| crystal | symmetry | theory | average electron effective mass [m_e] |
|---|---|---|---|
| monoclinic Ag2 Ge1 Hg1 S2 Se2 | C2 | mBJ | 0.17 |
| rhombohedral Cd1 Mg1 O6 Te1 Zn1 | R3 | r2SCAN+D3(BJ)-ATM | 0.29 |
| Hf2Se4IBr3 | P1 | rVV10 | 0.51 |
| Sr2CdBi2 | Cmc21 | r²SCAN | 0.05 |